Calculated properties

## WMo3S7Se (space group P3m1), -4.5% uniaxial strain along [1-100]
HSE06@PBE results
theoretical band gap E_g: 1.2 eV

## Hg2MgN2 (space group I4/mcm)
DFT-LDA results
remark: doubtful: it includes the strain energy of another functional's geometry
energy relative to the P-3m1 phase: 617.3 meV per atom

## PbSrTi2O6 (space group Fm-3m), -2% uniaxial strain along [001]
GGA-PBEsol results
theoretical minimum direct band gap: 1.930 eV

## MnFePtNi9 (space group Amm2), +3% uniaxial strain along [100]
GGA-PBEsol results
remark: doubtful
σ (uniaxial, tension positive): 5.087 GPa